DFT results

| Formula | Symmetry | System | Method | Average lattice thermal conductivity at 300 K from the Boltzmann transport equation (PBEsol) [W m-1 K-1] | Lowest directional κL at 300 K from the PBEsol phonon Boltzmann transport equation [W m-1 K-1] | PBEsol-BTE phonon thermal conductivity anisotropy factor (maximum/minimum) at T = 300 K | Phonon ⟨Γ/ω⟩ at 300 K (PBEsol, BTE) [%] | Interband tunnelling share of κ_lat at 300 K (Boltzmann equation, PBEsol functional) [%] | expt. |
|---|---|---|---|---|---|---|---|---|---|
| Nb₂AcCsO₇ | P4/mmm | temperature: 300 | Boltzmann equation in PBEsol | 2.18 | 0.73 | 3.96 | 7.26 | 21.14 | - |
| tetragonal GaAgS₂ | - | temperature: 300 | Boltzmann equation in PBEsol | 1.33 | 1.24 | 1.11 | 2.64 | 8.47 | thermal conductivity = 1.4 W/(m K) (chalcopyrite) |